DFT results

Co1 Fe1 Rh2 (P4/mmm) was studied in DFT-r2SCAN, where its interband ε_2 at 3 eV equals 22 and its interband ε_2 at 5 eV equals 5.7. Ce1 Mn1 Ni4 (F-43m) was studied in DFT-r2SCAN, where its interband ε_2 at 3 eV equals 14 and its interband ε_2 at 5 eV equals 9.3. Within DFT-r2SCAN, Ti4HgCdN2 (P-6m2) is found to have an interband ε_2 at 0.5 eV of 20, an interband ε_2 at 0.75 eV of 21, an interband ε_2 at 1 eV of 33, an interband ε_2 at 1.25 eV of 27, an interband ε_2 at 1.5 eV of 22 and an interband ε_2 at 2 eV of 20. Cu4 Hf2 Si4 Ti1 (Immm) was studied in DFT-r2SCAN, where its interband ε_2 at 3 eV equals 16 and its interband ε_2 at 5 eV equals 11. Within DFT-r2SCAN, Co1 Mn1 Ta2 (Fm-3m) is found to have an interband ε_2 at 0.5 eV of 30, an interband ε_2 at 0.75 eV of 46, an interband ε_2 at 1 eV of 27, an interband ε_2 at 1.25 eV of 22, an interband ε_2 at 1.5 eV of 20 and an interband ε_2 at 2 eV of 21. Within DFT-r2SCAN, ZrSi (Pnma) is found to have an interband ε_2 at 3 eV of 14 and an interband ε_2 at 5 eV of 11. Within DFT-r2SCAN, Sr3Cu3Zn (Cmcm) is found to have an interband ε_2 at 0.5 eV of 112, an interband ε_2 at 0.75 eV of 65, an interband ε_2 at 1 eV of 42, an interband ε_2 at 1.25 eV of 28, an interband ε_2 at 1.5 eV of 18 and an interband ε_2 at 2 eV of 11. Fe1 Ru1 V2 (P4/mmm) was studied in DFT-r2SCAN, where its interband ε_2 at 3 eV equals 32 and its interband ε_2 at 5 eV equals 11. Within DFT-r2SCAN, Au6 Ba2 Pd1 Si1 (R-3m) is found to have an interband ε_2 at 3 eV of 8.4 and an interband ε_2 at 5 eV of 5.5. NiPdSe (Pnma) was studied in DFT-r2SCAN, where its interband ε_2 at 0.5 eV equals 72, its interband ε_2 at 0.75 eV equals 55, its interband ε_2 at 1 eV equals 50, its interband ε_2 at 1.25 eV equals 36, its interband ε_2 at 1.5 eV equals 26 and its interband ε_2 at 2 eV equals 15. Pt2MnIn (I4/mmm) was studied in DFT-r2SCAN, where its interband ε_2 at 0.5 eV equals 17, its interband ε_2 at 0.75 eV equals 21, its interband ε_2 at 1 eV equals 22, its interband ε_2 at 1.25 eV equals 19, its interband ε_2 at 1.5 eV equals 18 and its interband ε_2 at 2 eV equals 16. Y2ScP3 (P-3m1) was studied in DFT-r2SCAN, where its interband ε_2 at 3 eV equals 9.8 and its interband ε_2 at 5 eV equals 8.0. P1 Rh5 Ti2 (Pbam) was studied in DFT-r2SCAN, where its interband ε_2 at 0.5 eV equals 60, its interband ε_2 at 0.75 eV equals 49, its interband ε_2 at 1 eV equals 34, its interband ε_2 at 1.25 eV equals 32, its interband ε_2 at 1.5 eV equals 31 and its interband ε_2 at 2 eV equals 28. Au1 Th2 (I4/mcm) was studied in DFT-r2SCAN, where its interband ε_2 at 3 eV equals 7.9 and its interband ε_2 at 5 eV equals 6.6. Ge2 Sn1 Sr2 (Cmmm) was studied in DFT-r2SCAN, where its interband ε_2 at 3 eV equals 12 and its interband ε_2 at 5 eV equals 6.1. ordered LaGa1.5Al1.5 (Pm) was studied in DFT-r2SCAN, where its interband ε_2 at 0.5 eV equals 37, its interband ε_2 at 0.75 eV equals 37, its interband ε_2 at 1 eV equals 38, its interband ε_2 at 1.25 eV equals 39, its interband ε_2 at 1.5 eV equals 42 and its interband ε_2 at 2 eV equals 28. Ta4NiP (I422) was studied in DFT-r2SCAN, where its interband ε_2 at 3 eV equals 19 and its interband ε_2 at 5 eV equals 12. Within DFT-r2SCAN, CuAu5 (P-62m) is found to have an interband ε_2 at 3 eV of 6.9 and an interband ε_2 at 5 eV of 4.6. Br1 Eu1 O1 (P4/nmm) was studied in r2SCAN+rVV10, where its interband ε_2 at 3 eV equals 0.50 and its interband ε_2 at 5 eV equals 0.30. Ga1 La1 Mg2 (Cmcm) was studied in DFT-r2SCAN, where its interband ε_2 at 0.5 eV equals 35, its interband ε_2 at 0.75 eV equals 30, its interband ε_2 at 1 eV equals 37, its interband ε_2 at 1.25 eV equals 39, its interband ε_2 at 1.5 eV equals 46 and its interband ε_2 at 2 eV equals 25. Ga1 Pt1 Zn1 (P4/nmm) was studied in DFT-r2SCAN, where its interband ε_2 at 3 eV equals 5.1 and its interband ε_2 at 5 eV equals 5.6. VRh6Zn (P4/mmm) was studied in DFT-r2SCAN, where its interband ε_2 at 3 eV equals 18 and its interband ε_2 at 5 eV equals 5.3. Within DFT-r2SCAN, B1 Mg2 Rh2 Sr1 (P4/mmm) is found to have an interband ε_2 at 0.5 eV of 16, an interband ε_2 at 0.75 eV of 16, an interband ε_2 at 1 eV of 21, an interband ε_2 at 1.25 eV of 15, an interband ε_2 at 1.5 eV of 16 and an interband ε_2 at 2 eV of 9.9. S1 Sb1 (P-3m1) was studied in r2SCAN+rVV10, where its interband ε_2 at 0.5 eV equals 9.0, its interband ε_2 at 0.75 eV equals 6.3, its interband ε_2 at 1 eV equals 8.2, its interband ε_2 at 1.25 eV equals 8.3, its interband ε_2 at 1.5 eV equals 9.4 and its interband ε_2 at 2 eV equals 16.